CsH2AsO4 (P21) / MACE-MPA-0 (machine-learned potential) / G_Hill 6.27 GPa / Young's modulus E in the Hill approximation 16.62 GPa / Voigt-Reuss-Hill Poisson ratio ν_VRH 0.325 / speed of sound (longitudinal, polycrystalline) 2.695 km s⁻¹ / transverse sound velocity vt of the polycrystalline aggregate 1.372 km s⁻¹ / Debye temperature (elastic) 177.8 K
Cd3SeTe2 (I-4m2) / GGA-PBEsol / G_Hill 14.39 GPa / Young's modulus E in the Hill approximation 38.98 GPa / elastic modulus C11 68.65 GPa / elastic modulus C12 27.06 GPa / elastic modulus C13 38.60 GPa